- additional Rh atom in carbon-doped oxide (SiCOH) with one methyl per Si atom, Fermi level in the centre of the gap: r²SCAN (remark: not checked against measurements; the glass is a bond-switching model) most stable charge state 0.00 e
- an extra Al atom in amorphous SiO2 with one OH group to six Si, Fermi level at mid-gap: r2SCAN+rVV10 on r2SCAN geometries (remark: not checked against measurements; the glass is a bond-switching model) most stable charge state 1 e